{"formula": "Ce4Rh12Si", "sg": "Im-3m", "case": "neutral Rh vacancy (9-fold site), 34-atom cell, from the pure elements", "xc": "N12", "remark": "doubtful: it includes the strain energy of another functional's geometry", "energy of formation [eV]": 1.20}
{"formula": "W₂TiSi₂C₅", "sg": "R3m", "xc": "r²SCAN", "lattice constant a [Å]": 3.150, "unit-cell edge length c [Å]": 41.49}
{"formula": "InSbO3", "sg": "R3m", "xc": "MACE-MPA-0 (machine-learned potential)", "arithmetic mean of the Voigt and Reuss shear moduli [GPa]": 15.28, "aggregate Young's modulus Y (VRH) [GPa]": 42.45, "elastic modulus C11 [GPa]": 133.5, "elastic modulus C12 [GPa]": 83.27, "elastic modulus C13 [GPa]": 26.86, "elastic modulus C33 [GPa]": 78.05}
{"formula": "Hf₂GaC", "sg": "R3m", "case": "neutral Hf-on-Ga antisite, 28-atom supercell, elemental reference states", "xc": "MS1", "remark": "doubtful: it includes the strain energy of another functional's geometry", "energy of formation [eV]": 1.83}
{"formula": "thortveitite-type calcium pyroarsenate", "case": "O-site H (site 1 of 3), sublattice concentration 1/21", "xc": "rMS-RPBEl", "total spin moment per cell [μB]": 1, "maximum local spin moment [μB]": 0.154}
{"formula": "In₆Ga₂TeSe₇", "case": "neutral Te-on-Ga antisite (next to 1 In, 1 Se and 2 Te) in a sheet, 32-atom simulation cell", "xc": "r²SCAN", "ionisation energy [eV]": 5.61}
{"formula": "Ca4Po3Te", "sg": "Pm-3m", "xc": "r²SCAN", "polycrystalline shear wave velocity [km/s]": 2.076, "elastic-constant Debye temperature T_D [K]": 210.5}
{"formula": "YC₃O₆H₃", "sg": "R3m", "xc": "TASK", "calculated widest gap in the density of states around E_F [eV]": 5.306, "calculated occupied-unoccupied gap [eV]": 5.306}
{"formula": "Sc₂Sn₃Bi", "sg": "I4₁/amd", "case": "Sn-site Ge (next to 2 Bi, 6 Sc and 4 Sn), sublattice concentration 1/12", "xc": "r²SCAN", "substitution energy [eV]": 0.10}
{"formula": "La6CSb2", "case": "(111) film, about 12 Å thick (on the ordered crystal's own axes)", "xc": "HSE", "density of states N(E) averaged over approximately E_F ± 0.2 eV [states/eV per atom]": 0.907}
{"formula": "ZrRh3Zn2", "sg": "P-3m1", "case": "Hf substituting for Zr, 1 in 6", "xc": "r2SCAN+SOC", "density of states N(E) averaged over approximately E_F ± 0.4 eV [states/eV per atom]": 0.350}
{"formula": "tetragonal PdO", "sg": "P42/mmc", "case": "neutral Pd vacancy, 32-atom cell, O-rich", "xc": "r²SCAN", "energy of formation [eV]": 0.04}
{"formula": "Ca4Rh2Zn3", "sg": "C2/m", "xc": "r²SCAN", "density of states N(E) averaged over approximately E_F ± 0.2 eV [states/eV per atom]": 0.482}
{"formula": "MgHfBi", "sg": "I4/mmm", "case": "Hf-site Mo, sublattice concentration 1/10", "xc": "HSE12", "density of states N(E) averaged over approximately E_F ± 0.4 eV [states/eV per atom]": 0.316}
{"formula": "Ba₃SiO₅ (tribarium silicate)", "sg": "I4/mcm", "case": "Si-site Mo, sublattice concentration 1/4", "xc": "LDA", "total spin moment per cell [μB]": 2, "maximum local spin moment [μB]": 1.229}
{"formula": "AgMnO₂", "sg": "C2/m", "xc": "HSE", "remark": "not the ground state", "minimum nearest-neighbour distance [Å]": 1.923}